Computed values

DFT (r2SCAN) run on near-interface V_Ga for SiO₂ on polar-face Al₀.₂₅Ga₀.₇₅N, d = 1.2 Å from interface 2 into Al₀.₂₅Ga₀.₇₅N, (0001̄) N-face of Al₀.₂₅Ga₀.₇₅N abutting SiO₂, NN: 4 N (remark: one site in one model; includes a wider rearrangement of the stack; not converged with the cell's size; the same calculation in HSE06 missed its lab check) finished: energy of the +2/+1 transition level relative to the valence-band edge of Al₀.₂₅Ga₀.₇₅N = 1.35 eV
DFT (r2SCAN) run on •N≡Al3 dangling bond with an added F, near the interface of Al₂O₃ on Al₀.₂₅Ga₀.₇₅N(0001), 1.3 Å deep in Al₀.₂₅Ga₀.₇₅N, interface 2, N-face (0001̄) Al₀.₂₅Ga₀.₇₅N/Al₂O₃ (remark: one site in one model; a lower structure may be missing; the passivant doesn't stay bonded at the defect; the defect moves or rebonds away from this site; the same calculation in HSE06 missed its lab check) finished: energy of the 0/-1 transition level relative to the valence-band edge of Al₀.₂₅Ga₀.₇₅N = 0.71 eV, energy of the -1/-2 transition level relative to the valence-band edge of Al₀.₂₅Ga₀.₇₅N = 1.48 eV
DFT (r2SCAN) run on interfacial N dangling bond backed by two Ga and one Al, with F added, in Si₃N₄ on the polar faces of Al₀.₂₅Ga₀.₇₅N, 1.1 Å deep in Al₀.₂₅Ga₀.₇₅N, interface 2, N-face (0001̄) Al₀.₂₅Ga₀.₇₅N/Si₃N₄ (remark: one site in one model; a metastable level in HSE06; a lower structure may be missing; involves a charge at which the stack's own anions bond to each other; the carrier is trapped on other atoms nearby; the same calculation in HSE06 missed its lab check) finished: energy of the +4/+2 transition level relative to the valence-band edge of Al₀.₂₅Ga₀.₇₅N = 0.27 eV, energy of the +2/+1 transition level relative to the valence-band edge of Al₀.₂₅Ga₀.₇₅N = 1.04 eV, energy of the +2/0 transition level relative to the valence-band edge of Al₀.₂₅Ga₀.₇₅N = 0.96 eV